DFT results

- ordered GaTe0.5Se0.5 [P3m1]: PET-OMat-S (machine-learned potential) (remark: doubtful: it includes the strain energy of another functional's geometry) energy relative to the P-6m2 ordering with 30% unlike pairs 0.216 meV per atom
- TaPI [P-6m2], P-6m2 chemical order, 35% hetero-pairs: PET-MAD-S 1.6 (machine-learned potential) (remark: doubtful: it includes the strain energy of another functional's geometry) energy relative to the P-6m2 ordering with 30% unlike pairs -102.2 meV per atom
- NbSeTe [P-6m2], P-6m2 chemical order, 35% hetero-pairs: PET-OMat-S (machine-learned potential) (remark: doubtful: it includes the strain energy of another functional's geometry) energy relative to the P-6m2 ordering with 30% unlike pairs -9.357 meV per atom
- VSeTe [P-6m2], P-6m2 chemical order, 5% hetero-pairs: PET-OMat-S (machine-learned potential) (remark: doubtful: it includes the strain energy of another functional's geometry) energy relative to the P-6m2 ordering with 30% unlike pairs -7.655 meV per atom